Calculated properties

intermetallic Mg5Zn4Al4 (space group I4/m, tetragonal) was studied in r2SCAN meta-GGA, where its unscreened plasma energy of the conduction electrons equals 6.79 eV, its lowest unscreened intraband plasma energy over electric-field directions equals 6.16 eV, its energy of the lowest plasmon mode equals 12.94 eV, its plasmonic quality factor −ε1/ε2 at 633 nm equals 1.0, its absorptance averaged over the solar spectrum in the opaque limit equals 17 % and its luminous transmittance T_lum for a 10 nm thin film equals 12 %. barium neptunium vanadium oxide (Ba3Np2VO9) (space group P-3m1, trigonal) was studied in r2SCAN meta-GGA, where its formation enthalpy equals -3.2 eV atom⁻¹. ordered K0.5Li0.5VO3 (space group C2/c, monoclinic) was studied in r2SCAN meta-GGA, where its Eg (r2SCAN, no SOC) equals 3.38 eV. Within r2SCAN meta-GGA, Y2RhSn4 (space group Amm2) is found to have a formation enthalpy of -0.7 eV atom⁻¹. Within r2SCAN meta-GGA, intermetallic Mn3Ga4 (space group C2/m, monoclinic) is found to have a stiffness coefficient c11 of 109 GPa, a stiffness coefficient c12 of 70.5 GPa, a stiffness coefficient c13 of 35.8 GPa, a stiffness coefficient c22 of 138 GPa, a stiffness coefficient c23 of 33.8 GPa and a stiffness coefficient c33 of 180 GPa. potassium magnesium plutonium chloride (KMgPu2Cl8) (space group P2/m, monoclinic) was studied in r2SCAN+rVV10, where its formation enthalpy equals -2.3 eV atom⁻¹. Within r2SCAN+rVV10, Sb2SeS2 (space group Pnma, orthorhombic) is found to have a ∂Eg/∂p of -294 meV/GPa, a theoretical V(dE_g/dV) of 5.85 eV, a theoretical change in the smallest direct energy gap per unit volumetric strain of 4.19 eV and a bulk modulus of 19.9 GPa. Within r2SCAN+rVV10, ordered Cs0.5Rb0.5SnAs (space group P3m1, trigonal) is found to have an electron effective mass in the ab plane of 0.13 m_e and an effective electron mass in the c direction of 0.17 m_e.